{"compound": "low-density amorphous structure of InGaZnO₄ at 5.53 grams per cubic centimetre", "system": "O atom (bonded to 1 In, 1 Ga and 1 Zn; 3.24 Å from the defect) at an O vacancy (charge 0; the missing O was bonded to 2 In and 2 Zn; nearest metals In at 1.6 Å, In at 1.9 Å, Zn at 2.4 Å, Zn at 3.1 Å and Ga at 3.6 Å)", "method": "DFT-r2SCAN", "remark": "not checked against measurements; a learned potential made the glass; with the core hole its sign may differ", "O 1s BE shift (initial state only) vs. mean O BE of the defect-free film [eV]": 0.29, "initial-state O 1s core-level shift (CLS) from the same atom's binding energy in the pristine structure [eV]": 0.17}
{"compound": "cyclo[CH(CH(CH3)2)CH2CH2CH(CH3)CH2CH2] adsorbed on Ru(0001)", "method": "r²SCAN+rVV10//rev-vdW-DF2", "remark": "the same calculation in rev-vdW-DF2 missed its lab check on binding energies", "free energy of adsorption with harmonic vibrational contributions at 200 °C and 10 Pa [eV]": -0.20, "free energy of adsorption with harmonic vibrational contributions at 300 °C and 10 Pa [eV]": 0.07, "free energy of adsorption with harmonic vibrational contributions at 400 °C and 10 Pa [eV]": 0.33}
{"compound": "vacuum-separated ZrO₂ (101) slab containing 8 cation planes and constructed from the non-centrosymmetric orthorhombic structure (space group Pca2_1)", "system": "polar axis c, with 1 × (O replaced by NH) on each face per 37 Å² cell", "method": "HSE06 on r²SCAN+rVV10 geometries", "remark": "this method missed its lab check; it may have no barrier to the lower form; sensitive to the arrangement of H; only metastable; the k-mesh can miss a band edge", "ionization energy from the bulk VBM at the positive polar surface [eV]": 6.05, "E_vac − E_VBM(bulk) at the negative polar surface [eV]": 8.48}
{"compound": "an isolated pair of neutral C and Hf atoms", "system": "lowest electronic state found, spin-unrestricted", "method": "scalar-relativistic r²SCAN", "mean-square total spin ⟨S²⟩ at a distance of 0.2 Å": 2.00, "mean-square total spin ⟨S²⟩ at a distance of 0.25 Å": 1.00, "mean-square total spin ⟨S²⟩ at a distance of 0.3 Å": 1.00, "mean-square total spin ⟨S²⟩ at a distance of 0.35 Å": 1.00, "mean-square total spin ⟨S²⟩ at a distance of 0.4 Å": 2.01, "mean-square total spin ⟨S²⟩ at a distance of 0.45 Å": 2.01}